Task: estimate the DFT (PBE) result for a cubic MgIn₃(111) slab [Pm3̄m] (film 10.7 angstroms in thickness) (remark: doubtful).
Answer: density of states within about 0.2 eV of the Fermi level 0.345 states/eV per atom

Task: estimate the DFT (PBEsol) result for monoclinic Ga₃Al₃As₂Sb₄ [Cm].
Answer: lattice constant a 22.00 Å, lattice constant b 4.239 Å, lattice constant c 7.339 Å and β of the conventional cell 109.4 °